Computed values

Formula & Space group & Case & Theory & Remark & Result \\
\hline
Ce3 Sn1 & Pm$\bar{3}$m, no. 221 & in the La$_{3}$Sn lattice & PET-OMat-S (machine-learned potential) & - & lowest zone-center optical phonon frequency (negative if imaginary) 81.67 cm-1 \\
ordered Mg$_{0.5}$Cd$_{0.5}$Se & R3m, no. 160 & - & r²SCAN & - & lowest zone-center optical phonon frequency (negative if imaginary) 45.10 cm-1; average high-frequency dielectric constant 5.212; n$_{avg}$ (long-wavelength limit, mean over directions) 2.283 \\
La3Sc3Zn2C2 & P-4m2 & - & PET-MAD-S 1.6 (machine-learned potential) & - & lowest zone-center optical phonon frequency (negative if imaginary) -38.36 cm-1 \\
Co1 Fe2 Ni1 & P2/m, no. 10 & - & MACE-MPA-0 (machine-learned potential) & - & lowest zone-center optical phonon frequency (negative if imaginary) 97.27 cm-1 \\
ordered Ge$_{0.75}$Si$_{0.25}$ & R3m, no. 160 & - & PW91 & - & lowest zone-center optical phonon frequency (negative if imaginary) 67.58 cm-1 \\
scrutinyite (PbO$_{2}$) & - & (100) biaxial strain, ε = +2% & PBEsol & - & lowest zone-center optical phonon frequency (negative if imaginary) 78.82 cm-1 \\
Cu2Al3 & P-3m1 & - & PBE & - & lowest zone-center optical phonon frequency (negative if imaginary) 116.8 cm-1 \\
C2 Fe3 Ga2 V3 & P$\bar{4}$m2, no. 115 & - & MACE-MPA-0 (machine-learned potential) & - & lowest zone-center optical phonon frequency (negative if imaginary) 72.34 cm-1 \\
Sb3 Sc1 Se3 Te3 & R3m, no. 160 & - & PET-OMat-S+D3(BJ) (machine-learned potential) & - & lowest zone-center optical phonon frequency (negative if imaginary) 22.41 cm-1 \\
C1 Si1 & P6$_{3}$/mmc, no. 194 & at 4 GPa & vdW-DF2 & - & lowest zone-center optical phonon frequency (negative if imaginary) 36.40 cm-1 \\
C1 Fe4 Mn4 O1 & Pmmm, no. 47 & - & SevenNet-l3i5 (machine-learned potential) & doubtful: it relaxed to a cell whose proportions differ from the given one's by over 8% & lowest zone-center optical phonon frequency (negative if imaginary) -613.1 cm-1 \\
ordered Mo$_{0.5}$W$_{0.5}$S$_{2}$ & P$\bar{6}$m2, no. 187 & (0001) biaxial strain, ε = +1% & optB88-vdW & - & lowest zone-center optical phonon frequency (negative if imaginary) 28.41 cm-1 \\